Simulation summary

Ta substituting for Nb (site 1 of 2) in Nb2WMoS8 (P3m1) (16.7% Ta) was studied in DFT-LDA (remark: doubtful), where its density of states within about 0.4 eV of the Fermi level equals 0.348 states/eV per atom.

Within DFT (PBE), Au substituting for Li in Li2Sn5 (P4/mbm) (1 in 8) (remark: doubtful) is found to have a density of states within about 0.4 eV of the Fermi level of 0.358 states/eV per atom.

Within PBE+D3(BJ), a neutral tungsten self-interstitial (W_i) in TaW3Se8 (Pmm2) (24-atom cell) is found to have a density of states within about 0.4 eV of the Fermi level of 0.238 states/eV per atom.

Within DFT (PBE), substitutional tin on the gallium site (Sn_Ga) in L12 Ni3Ga (1 in 8) is found to have a density of states within about 0.4 eV of the Fermi level of 0.901 states/eV per atom, a spin polarisation near the Fermi level of -31.26 %, a net spin moment of the cell of 5.576 μB and a largest spin moment on one atom of 0.278 μB.

Within DFT (PBEsol), marcasite LiO2 (Pnnm) is found to have a density of states within about 0.4 eV of the Fermi level of 0.541 states/eV per atom.

Substitutional tin on the germanium site (Sn_Ge) (site 1 of 2) in PtPd3Ge2Si2 (Pm) (12.5% Sn) was studied in r2SCAN meta-GGA, where its density of states within about 0.4 eV of the Fermi level equals 0.265 states/eV per atom.

Zn substituting for Mg in LaMg2Al3 (P6/mmm) (1 in 12) was studied in DFT (PBEsol), where its density of states within about 0.4 eV of the Fermi level equals 0.481 states/eV per atom.

Within r²SCAN+D3(BJ), substitutional magnesium on the titanium site (Mg_Ti) in TiNbB2 (Amm2) (1 in 7) is found to have a density of states within about 0.4 eV of the Fermi level of 0.365 states/eV per atom.

Substitutional scandium on the hafnium site (Sc_Hf) in NaCl-type HfC (1 in 16) was studied in SCAN, where its density of states within about 0.4 eV of the Fermi level equals 0.136 states/eV per atom.

Within DFT (PBE), 211 MAX phase Nb2AlC is found to have a density of states within about 0.4 eV of the Fermi level of 0.354 states/eV per atom.

Within DFT-LDA, In2GaAl3As6 (C2/m) is found to have a density of states within about 0.4 eV of the Fermi level of 0.380 states/eV per atom.

Within DFT (PBEsol), substitutional lithium on the palladium site (Li_Pd) in L10 PdAu (1 in 16) (remark: doubtful) is found to have a density of states within about 0.4 eV of the Fermi level of 0.642 states/eV per atom.

Substitutional chlorine on the selenium site (Cl_Se) in NbSSe (P-6m2) (1 in 8) was studied in PBE+D3(BJ) (remark: doubtful), where its density of states within about 0.4 eV of the Fermi level equals 0.615 states/eV per atom.

Within WC, substitutional arsenic on the silicon site (As_Si) in C40 NbSi2 (P6422) (16.7% As) is found to have a density of states within about 0.4 eV of the Fermi level of 0.309 states/eV per atom.

Within DFT (PBEsol), a neutral Rh vacancy (next to 10 Pt and 2 Rh) in Pt5Rh3 (I4/mmm) (32-atom cell) is found to have a density of states within about 0.4 eV of the Fermi level of 1.553 states/eV per atom.

A substitutional indium impurity (In_Al) in hcp Al (3.12% In) was studied in DFT-LDA, where its density of states within about 0.4 eV of the Fermi level equals 0.406 states/eV per atom.